Calculated properties

Crystal, Symmetry, Method, Average volume per atom [Å³/atom]
orthorhombic CsAuHgTe2, No. 67, vdW-DF3-opt2, 36.6